Computed values

Crystal; Symmetry; Case; Theory; Result
MnFe2Ni9 intermetallic; Cmmm; +1.6% (001) biaxial strain, out-of-plane dimension fixed; BLYP; magnetic moment 1.23 μB per atom
Cu2ScAlO4 (copper scandium aluminum oxide); C2/m; under uniaxial strain of +1% in the [010] direction, other dimensions fixed; PBE; electron effective mass 0.63 electron masses